* SiO2/Si(110), Si atom (bonded to 3 O at 1.61 to 1.64 Å and 1 Si at 2.43 Å; 1.3 Å from the defect's centre; 0.6 Å into the amorphous SiO2 from the interface) at an O vacancy (charge 0; 0.2 Å into the amorphous SiO2 from the interface) in a stack: HSE06 ΔSCF (remark: atoms' shifts narrowly missed their lab check; one small model of the interface; the frozen core made Si's shifts 12% too large in test molecules; includes this model's interface dipole) Si 2p core-level shift relative to the mean binding energy inside defect-free Si 2.45 eV